orthorhombic CoAl [Pmm2], ε_[001] = -0.75%, uniaxial
functional: DFT-PBE
lattice constant a: 3.093 Å
lattice constant b: 4.028 Å
lattice constant c: 7.847 Å
density: 5.837 g/cm³
mean distance to the nearest neighbour: 2.428 Å
shortest distance from Al to its first shell of neighbours: 2.385 Å
measured: unstrained CoAl (Pm-3m): density 6.1 g/cm³

rhombohedral Sn2Ge5Si [R3m]
functional: DFT (r2SCAN)
volume: 25.5 Å³ per atom

TiTaAl2 [Cmmm]
functional: DFT-PBE
density of states within about 0.2 eV of the Fermi level: 0.608 states/eV per atom
mean Fermi velocity: 4.456 10⁵ m/s

tetragonal HgGaSe2 [I-42m]
functional: DFT-PBE
formation energy: -0.26 eV per atom

Co3PdB2 [Fmm2]
functional: RPBE
calculated band gap: 0.00 eV

tetragonal HfTiSe4 [I-4m2]
functional: DFT-PBE
volume: 25.2 Å³ per atom

orthorhombic ZrNbCrN3 [Imm2]
functional: optB88-vdW
calculated band gap: 0.00 eV

orthorhombic BaSrHfSnO6 [Pmmm], ε_[010] = +1.6%, uniaxial
functional: DFT (r2SCAN)
energy relative to the unstrained cell: 2.800 meV/atom
uniaxial stress, positive in tension: 3.987 GPa

hexagonal Ta3SnTe6 [P6_3/mcm]
functional: DFT-PBEsol
volume: 28.3 Å³ per atom

cubic MnFePt6 [Fm-3m]
functional: AM05
remark: doubtful: it includes the strain energy of another functional's geometry
formation energy: -0.25 eV per atom

monoclinic W4S5Se3 [Pm], Pm chemical order, 55% hetero-pairs
functional: GFN1-xTB (tight binding)
volume: 17.7 Å³ per atom

Heusler MgNi2In
functional: DFT-PBE
volume: 14.8 Å³ per atom

hexagonal Si3Sb4 [P6_3]
functional: LAK
remark: doubtful: it includes the strain energy of another functional's geometry
formation energy: 0.46 eV per atom

NiCu [P-6m2]
functional: DFT-PBE
mean Fermi velocity: 3.270 10⁵ m/s
energy relative to the CuPt type structure: 13.24 meV/atom

rhombohedral Mn3Co3N8 [R-3m]
functional: DFT-PBE
volume: 9.2 Å³ per atom

monoclinic HfTa2TiO8 [Pm], P = 8 GPa
functional: HSE03
largest spin moment on one atom: 0.788 μB

Au2Cu2SnSb [I4mm]
functional: DFT-PBEsol
formation energy: -0.08 eV per atom

hexagonal Ti3Co3GeSi2 [P-62m], -1.6% isotropic strain within the (0001) plane
functional: PW91
calculated band gap: 0.00 eV

SnGeTi2O8 [Pmmm], +1.6% uniaxial strain along [001], other dimensions held
functional: MS2
remark: doubtful: it includes the strain energy of another functional's geometry
energy relative to the unstrained cell: 2.042 meV/atom

wurtzite CuCl [P63mc]
functional: DFT-PBEsol
calculated smallest direct gap: 0.565 eV
measured: CuCl (F-43m): band gap 3.4 eV (0 K)

orthorhombic InB7N8 [Cmm2], P = 8 GPa
functional: rev-vdW-DF2
calculated band gap: 2.35 eV

hexagonal MoN [P6_3/mmc]
functional: DFT (LDA)
formation energy: -0.84 eV per atom
measured: MoN (phase not stated): formation enthalpy -70 kJ/mol

Sn2GeSi [P-4m2], at 6 GPa
functional: PBE+D3
remark: without LO-TO splitting
highest zone-center phonon frequency: 366 cm⁻¹

Heusler VMn2Al
functional: DFT (r2SCAN)
remark: doubtful
density of states within about 0.2 eV of the Fermi level: 0.406 states/eV per atom
mean Fermi velocity: 4.466 10⁵ m/s
spin polarisation near the Fermi level: 16.01 %
largest spin moment on one atom: 3.293 μB
measured: ordered moment 1.5 μB (L21, for Mn, 298 K, neutron powder diffraction)